Calculated properties

Within DFT-LDA, MnCrAl2O4Cl4 (space group Fmm2, #42) (remark: doubtful: it includes the strain energy of another functional's geometry) is found to have a mixing energy relative to CrAlO2Cl2 and MnAlO2Cl2 in the Pmm2 structure of -7.102 meV atom⁻¹.